Simulation summary

## Pt2 Th1(001) surface (#139), film thickness 21.5 Å
DFT-HSE06 results
N(E) within ~0.2 eV of EF: 0.266 states/eV per atom

## Rh3 V1(0001) surface (#194), film thickness 8.5 Å
DFT-r2SCAN results
N(E) within ~0.2 eV of EF: 1.138 states/eV per atom

## Ni6 Sc2 Si1, (0001) slab, approximately 11 Å thick, indexed in the unit cell of the ordered structure
HISS results
N(E) within ~0.2 eV of EF: 0.200 states/eV per atom

## Mg2Ni4C (I41/amd), (001) surface, 16.8 Å film
BLYP results
N(E) within ~0.2 eV of EF: 0.636 states/eV per atom

## Cu5Al4 (I4/mmm)
DFT-HSE06 results
N(E) within ~0.2 eV of EF: 0.221 states/eV per atom

## Au1 Ba1 Mg2 Zn1(100) surface (#107), film thickness 9.0 Å
PBEsol+D3(BJ) results
N(E) within ~0.2 eV of EF: 0.609 states/eV per atom

## Ir1 Sr2 Zn1(11-20) surface (#160), film thickness 6.5 Å
vdW-DF results
N(E) within ~0.2 eV of EF: 0.679 states/eV per atom

## Ca1 Cu2 Mg2, (010) slab, approximately 9 Å thick, indexed in the ordered unit cell, with Cd on the outermost Mg sites
DFT-HSE06 results
remark: doubtful
N(E) within ~0.2 eV of EF: 0.410 states/eV per atom

## Ag5 Pd1(010) surface (#65), film thickness 12.0 Å
DFT-HSE06 results
N(E) within ~0.2 eV of EF: 0.213 states/eV per atom

## Co1 Ge1 U1(010) surface (#62), film thickness 6.5 Å
DFT-r2SCAN results
N(E) within ~0.2 eV of EF: 0.912 states/eV per atom
spin polarization P close to the Fermi level: 40.88 %
largest local magnetic moment (spin contribution): 2.130 μB

## Ag2 Cu7(001) surface (#139), film thickness 15.2 Å
DFT-r2SCAN results
N(E) within ~0.2 eV of EF: 0.302 states/eV per atom

## Mg1 Ti5(11-20) surface (#187), film thickness 8.8 Å
r²SCAN+rVV10 results
N(E) within ~0.2 eV of EF: 1.046 states/eV per atom

## Au5 Ta1(100) surface (#12), film thickness 11.9 Å
r²SCAN+rVV10 results
N(E) within ~0.2 eV of EF: 0.395 states/eV per atom

## Ge2 Rh2 U1(100) surface (#129), film thickness 6.2 Å
DFT-PBEsol results
remark: not the ground state
N(E) within ~0.2 eV of EF: 1.786 states/eV per atom
spin polarization P close to the Fermi level: 61.59 %
largest local magnetic moment (spin contribution): 2.180 μB

## In1 P1 Sr1(100) surface (#129), film thickness 10.7 Å
DFT-PBEsol results
N(E) within ~0.2 eV of EF: 0.402 states/eV per atom

## Ag6 Ba1 Sr2(10-10) surface (#191), film thickness 21.4 Å
DFT-r2SCAN results
N(E) within ~0.2 eV of EF: 0.361 states/eV per atom

## Au1 Ca3 Pd2, (110) slab, approx. thickness 7 Å, Ag instead of the outermost Au
DFT-PBEsol results
N(E) within ~0.2 eV of EF: 0.337 states/eV per atom

## B1 Ru1 (#71)
GAM results
N(E) within ~0.2 eV of EF: 0.316 states/eV per atom
average Fermi velocity: 5.931 10⁵ m/s

## Rh1 Ta2 Zr2(110) surface (#139), film thickness 9.4 Å
BEEF-vdW results
N(E) within ~0.2 eV of EF: 0.940 states/eV per atom

## NaCl-type GaTe(110) surface, film thickness 8.2 Å
DFT-PBEsol results
N(E) within ~0.2 eV of EF: 0.399 states/eV per atom

## Ni1 Rh5, (110) slab, roughly 8 Å in thickness, corresponding to a {100} face of the cubic parent
DFT-r2SCAN results
N(E) within ~0.2 eV of EF: 2.009 states/eV per atom

## Ag1 Hf1 Nb1 (#129)
DFT-r2SCAN results
N(E) within ~0.2 eV of EF: 0.756 states/eV per atom

## Ge1 Hf1 Ir1(100) surface (#62), film thickness 12.9 Å
DFT-HSE06 results
N(E) within ~0.2 eV of EF: 0.242 states/eV per atom

## La4 Sr1 Te5(100) surface (#139), film thickness 4.5 Å
AM05 results
N(E) within ~0.2 eV of EF: 1.188 states/eV per atom